HSE gives a random solid solution of (SbxY1−x)2S3 (x = 0.9375) (space group Pnma) a gaps to the conduction edge at other points (zone-boundary point k = (0, 0, 0.5)) of 1.92 eV and a gaps to the conduction edge at other points (near k = (0.04, 0.28, 0.01)) of 2.12 eV.

HSE gives a random solid solution of TaxNb1−xON (x = 0.75) (space group P21/c) a gaps to the conduction edge at other points (Γ) of 3.18 eV.

HSE predicts that a random solid solution of MgxZn1−xSiAs2 (x = 0.1) (space group I-42d) has a gaps to the conduction edge at other points (near k = (0.07, 0, 1)) of 1.90 eV and a gaps to the conduction edge at other points (zone-boundary point k = (0.5, 0.5, 0)) of 2.04 eV.

HSE gives a random solid solution of ZnSnxGe1−xP2 (x = 0.625) (space group I-42d) a gaps to the conduction edge at other points (zone-boundary point k = (0.5, 0.5, 0)) of 1.87 eV, a gaps to the conduction edge at other points (near k = (0.14, 0, 1)) of 1.90 eV and a gaps to the conduction edge at other points (near k = (0, 0, 0.66)) of 2.09 eV.